First-principles data

## NbIr in P4/mmm, Sb substituting for Ir, 1 in 16
TM results
average DOS within approximately ±0.4 eV of the Fermi level: 0.741 states/eV per atom

## SnSi4C3Ge2 in P3m1, no. 156, As incorporated on the C sublattice (As_C) (next to 1 Si), 1-in-9 replacement
r2SCAN results
average DOS within approximately ±0.4 eV of the Fermi level: 0.166 states/eV per atom

## Cd3STe2 in P3m1, no. 156, Bi incorporated on the S sublattice (Bi_S), 1-in-4 replacement
r2SCAN results
a-axis lattice constant: 4.551 Å
c: 10.97 Å
⟨d⟩ from the doped site to its 4 NNs: 2.896 Å
relative change in mean atomic volume: 3.255 %

## Ga3Al4P2As5 in R3m, no. 160, Sn incorporated on the As sublattice (Sn_As) (site 1 of 5), 1-in-15 replacement
r2SCAN+rVV10 results
remark: doubtful: it includes the strain energy of another functional's geometry
energy of substitution: 1.92 eV